- Zr4NbC2N3 (space group R3m), Sn substituting for Zr (site 2 of 4), 6.25% Sn: DFT-LDA (remark: doubtful: the cells may differ in a second way, such as a distortion that only some of them made, so their differences needn't come from the stated change) average DOS within approximately ±0.4 eV of the Fermi level 0.272 states/eV per atom